DFT results

Calculations on InAl3Ga2N6 (#8) with r²SCAN yield a heat of formation of -1.04 eV atom⁻¹. With r²SCAN, we obtain for chalcopyrite CuBSe2 (remark: doubtful: it includes the strain energy of another functional's geometry) a heat of formation of -0.19 eV atom⁻¹. With PBEsol, we obtain for Ag2Cu2TiTe4 (#121) a heat of formation of -0.25 eV atom⁻¹. Calculations on Ta2WZrC4 (#65) with OFR2 (remark: doubtful: it includes the strain energy of another functional's geometry) yield a heat of formation of -0.63 eV atom⁻¹. With RPA@r²SCAN, we obtain for Ti4Al3Ag (I4/mmm) a heat of formation of -0.29 eV atom⁻¹. With MACE-MPA-0 (machine-learned potential), we obtain for YPdAs (P63mc) a heat of formation of -1.19 eV atom⁻¹. Calculations on PbCdSe2 (#26) with PBEsol yield a heat of formation of -0.43 eV atom⁻¹. With r²SCAN+rVV10, we obtain for CdAs2PbO6 (#146) a heat of formation of -1.18 eV atom⁻¹. With r²SCAN+D4, we obtain for Ag2H6N2IBr (Pm) a heat of formation of -0.44 eV atom⁻¹. With LDA, we obtain for MgGa2SiN4 (#25) a heat of formation of -1.01 eV atom⁻¹. Calculations on Tl2PtBr4Cl2 (#139) with r²SCAN yield a heat of formation of -0.89 eV atom⁻¹. Calculations on Pt2CdB (P-3m1) with r²SCAN (remark: doubtful: it relaxed to a cell whose proportions differ from the given one's by over 8%) yield a heat of formation of -0.20 eV atom⁻¹. Calculations on W2Cr3Si (#38) with optB88-vdW (remark: doubtful: it includes the strain energy of another functional's geometry) yield a heat of formation of 0.02 eV atom⁻¹. Calculations on Au2SnSTe2 (#156) with optB88-vdW yield a heat of formation of -0.13 eV atom⁻¹. Calculations on Ag2B (#164) with LDA yield a heat of formation of 0.28 eV atom⁻¹. With r²SCAN, we obtain for Ba8Sb3As (Amm2) a heat of formation of -1.07 eV atom⁻¹. With MACE-MPA-0 (machine-learned potential), we obtain for MnRu3Sn8 (#89) a heat of formation of -0.14 eV atom⁻¹. With HSE06, we obtain for CaPtIn2 (#63) a heat of formation of -0.81 eV atom⁻¹. With RPA@r²SCAN, we obtain for L12 Pt3Pb (#221) a heat of formation of -0.16 eV atom⁻¹. With r²SCAN, we obtain for Fr2AsCl5 (#107) a heat of formation of -1.57 eV atom⁻¹. With LDA, we obtain for SrSnSSe (#123) a heat of formation of -1.32 eV atom⁻¹. With LDA, we obtain for Cs2Bi2O5 (P1) (remark: doubtful: it includes the strain energy of another functional's geometry) a heat of formation of -1.50 eV atom⁻¹. Calculations on K3Sc3Te5Se (#8) with PBEsol yield a heat of formation of -1.31 eV atom⁻¹. Calculations on WRuPtPd (Pmmm) with LDA (remark: doubtful: it includes the strain energy of another functional's geometry) yield a heat of formation of -0.05 eV atom⁻¹.